First-principles data

crystal & symmetry & method & remark & result \\
\hline
Ba3Zn5In2O11 & F-43m & r2SCAN meta-GGA & - & gap slope with pressure 25.8 meV/GPa; theoretical gap slope with log volume -2.91 eV; theoretical least direct gap slope with log volume -2.91 eV; hydrostatic bulk modulus 113 GPa \\
barium iron fluoride BaFeF$_6$ & #166 & r2SCAN+U & - & wavelength (dip in reflectance) 420 nm; reflectance (dip in reflectance) 4 % \\
gold indium telluride AuIn$_5$Te$_8$ & #111 & r2SCAN+rVV10 & - & mean Bader basin volume (Au) 29.5 Å³; mean Bader basin volume (In) 24.7 Å³; mean Bader basin volume (Te) 41.5 Å³ \\
Ta3Te4Se2 & C2/m & r2SCAN+rVV10 & metallic, and in good metals electrons carry most of the heat & bulk over shear modulus 1.48; longitudinal sound speed 2.85 km/s; transverse sound speed 1.70 km/s; mean sound speed 1.88 km/s; Debye temperature 191 K; minimum lattice thermal conductivity 0.40 W/(m K) \\
intermetallic LaCu$_3$In$_2$ & #65 & r2SCAN meta-GGA & - & nearest neighbours (Cu–Cu) 2.52 Å; nearest neighbours (Cu–In) 2.72 Å; nearest neighbours (La–Cu) 3.19 Å \\
zinc vanadium oxide ZnV$_3$O$_8$ & #45 & r2SCAN+U & - & shear modulus 45.6 GPa; Young's modulus 122 GPa; Poisson ratio 0.33; density 3.89 g/cm³; hydrostatic bulk modulus 120 GPa; universal anisotropy index 0.07 \\
silver zinc fluoride Ag$_2$ZnF$_4$ & #55 & r2SCAN meta-GGA & - & gap slope with pressure -4.0 meV/GPa; theoretical gap slope with log volume 0.24 eV; theoretical least direct gap slope with log volume -0.48 eV; hydrostatic bulk modulus 58.8 GPa \\
sodium scandium iridium oxide Na$_3$Sc$_3$IrO$_8$ & #166 & HSE06 hybrid DFT & - & theoretical least direct gap 1.63 eV \\